Computed values

C$_{28}$H$_{28}$Cu$_{2}$I$_{2}$N$_{6}$S$_{2}$ (space group P-1) was studied in r2SCAN+rVV10, where its nearest-neighbour bond length d(H–C) equals 1.08 Å, its nearest-neighbour bond length d(N–C) equals 1.16 Å, its shortest C–C distance equals 1.38 Å, its nearest-neighbour bond length d(C–S) equals 1.74 Å, its nearest-neighbour bond length d(N–Cu) equals 1.95 Å and its nearest-neighbour bond length d(Cu–I) equals 2.64 Å.
Within r2SCAN, antiperovskite Ca$_{3}$OPb (space group Pm-3m) is found to have a nearest-neighbour bond length d(Ca–O) of 2.42 Å and a nearest-neighbour bond length d(Ca–Pb) of 3.42 Å.